| compound | system | method | mean net Bader charge of Hf [e] | mean net Bader charge of O [e] |
|---|---|---|---|---|
| antipolar orthorhombic (Pbca) HfO2 | clamped to the polar phase's (111) plane at +3% biaxial strain, in its own lowest orientation | r2SCAN+rVV10 | 2.74 | -1.37 |